Calculated properties

At the r²SCAN with semicore states level, an In atom (bonded to 6 O at 2.11 to 2.55 Å) in amorphous In-Zn oxide (In:Zn = 2:1) (defect-free, quenched sample 3) (remark: such values missed their lab check, which had only other elements; a learned potential made the glass) shows a ¹¹⁵In quadrupolar coupling constant C_Q of -235 MHz.